Calculated properties

thermal ALD of TaN on N-terminated ε-TaN(10-11) from TaF5, then (CH3)2NNH2, doses: 10 Pa for 2 s then 100 Pa for 10 s, with 5 s purges
functional: a mean-field microkinetic model on rev-vdW-DF2 (worse than guessing on published processes)
remark: this model missed its lab check; the model lacks some of a nitride's states, so a lack of growth may be false; no growth of TaN, with solid C favoured; that may be false, as this functional puts deposition too far uphill
net N atom uptake per ALD cycle at 100 °C: 0.00 atoms/nm²
net Ta atom uptake per ALD cycle at 100 °C: 0.00 atoms/nm²
net N atom uptake per ALD cycle at 200 °C: 0.00 atoms/nm²
net Ta atom uptake per ALD cycle at 200 °C: 0.00 atoms/nm²
net N atom uptake per ALD cycle at 400 °C: 0.00 atoms/nm²
net Ta atom uptake per ALD cycle at 400 °C: 0.00 atoms/nm²